Computed values

r²SCAN run on P substituting for Si at the coincidence interface of tetragonal MoSi2(110) with N-terminated TiN(111), substituting for Si 1.8 Å from the interface plane, one solute atom per 0.71 nm², matched at 4:9 surface cells, rotated by 0.1°, TiN strained by 0.9% and 0.6% (remark: not checked against measurements; an idealized interface, with no sites tried inside the TiN) finished: ΔE_seg from a substitutional site in bulk MoSi2 (negative = attractive) = -0.31 eV
PBEsol on r2SCAN geometries run on Sb atom occupying an Ti site in amorphous Ti38B25N37, site average (remark: not checked against measurements; a learned potential made the glass; sites were chosen for an easy hop of the host's atom) finished: migration energy for exchange with a neighbouring Ti vacancy = 0.74 eV